First-principles data

[HSE06 with spin–orbit coupling] MgAl₂O₄ spinel (space group Fd-3m), hole carriers: peak thermoelectric power factor per relaxation time at room temperature = 34 ×10¹⁰ W/(m K² s), peak thermoelectric power factor per relaxation time at 600 K = 47 ×10¹⁰ W/(m K² s), peak thermoelectric power factor per relaxation time at 900 K = 50 ×10¹⁰ W/(m K² s)